DFT results

Compound, Space group, System, Method, Remark, Result
aluminum (Al), "Fm-3m, #225", "cleavage through a sheet of Re on Al sites in the (111) plane, Re coverage 3.63 atoms nm⁻² or 1 per 4 primitive 1×1 cells of the plane, no net cell charge, cut through a 2.30 Å interlayer gap, Re embedded in the bulk before separation", DFT (r2SCAN), estimated from the stress that remains, expansion normal to the sheet -0.10 Å
bare Ru(0001), -, "band of the up-and-down vibration of H bonded to three Ru (one mode per cell) at the reacting site before the step Br* + H* → HBr (earlier: HBr dissociates at a bond to H), 1.0 nm² cell", rev-vdW-DF2, not checked against measurements, "infrared intensity (per cell, field normal to the surface) 0.2 km/mol"